{"compound": "clean Ru(0001)", "system": "surface Ru atom (bonded to 9 Ru, and to I of the adsorbate; level with the adsorbate-free surface's top heavy atom; one of 5 alike) beside reacted SiH2I2 (split into Si (on Ru), 2 × H (on Ru) and 2 × I (on Ru)), 0.99 nm⁻² coverage", "method": "PBEsol ΔSCF on r2SCAN+rVV10 geometries", "remark": "its lab check passed, but had no case like this; other products may be lower", "Ru 3d5/2 binding energy (referenced to the Fermi level, calibrated to one measured line) [eV]": 279.71, "Ru 3d5/2 chemical shift referenced to the substrate's own Ru 3d5/2 line [eV]": -0.28}